Calculated properties

Crystal; Case; Functional; Remark; Total EI cross section (12 eV) [Å²]; Total EI cross section (15 eV) [Å²]; Total EI cross section (20 eV) [Å²]; Total EI cross section (30 eV) [Å²]; Total EI cross section (50 eV) [Å²]; Total EI cross section (70 eV) [Å²]
gaseous IrF3(OH); name: trifluoro(hydroxo)iridium; binary-encounter-Bethe (BEB) theory on G0W0 levels//ωB97X-D3(BJ); not checked against measurements; 0.0158; 0.448; 2.21; 5.49; 8.79; 10.1
gaseous ZnCl(OiPr); name: chloro(isopropoxo)zinc; binary-encounter-Bethe (BEB) theory on G0W0 levels//ωB97X-D3(BJ); not checked against measurements; 0.307; 1.85; 5.29; 10.4; 14.9; 16.1
gaseous Si(SiH3)Cl3; name: trichloro(silyl)silane; binary-encounter-Bethe (BEB) theory on G0W0 levels//ωB97X-D3(BJ); not checked against measurements; 0.167; 2.21; 6.70; 12.6; 16.9; 17.4